Calculated properties

With DFT-r2SCAN, we obtain for CSi4 [R-3m] a crystal density of 2.584 g cm⁻³, a ⟨d_NN⟩ of 2.085 angstrom, a unit-cell edge length a of 3.527 angstrom, a lattice parameter c of 44.49 angstrom and an average distance from the C site to its 4 nearest neighbors of 2.061 angstrom.